According to MACE-MPA-0 (machine-learned potential), tetragonal Ga2PN (P-4m2, no. 115) has a shear modulus (Hill average) of 35.56 GPa, a Young's modulus (Hill average) of 92.92 GPa, an elastic constant C11 of 132.7 GPa, an elastic constant C12 of 39.08 GPa, an elastic constant C13 of 64.39 GPa and an elastic constant C33 of 120.1 GPa. At the PBE+D3(BJ) level, L12 NbRu3 (Pm-3m, no. 221) shows a density of states within about 0.2 eV of the Fermi level of 1.099 states/eV per atom and a mean Fermi velocity of 4.951 10⁵ m/s.